We ran rev-vdW-DF2 on the HCN/Co(0001) adsorption system and found that its shortest bond from adsorbate C to surface Co is 2.04 Å, its shortest bond from adsorbate N to surface Co is 1.89 Å, its C-H bond length within the adsorbate is 1.10 Å and its C-N bond length within the adsorbate is 1.32 Å.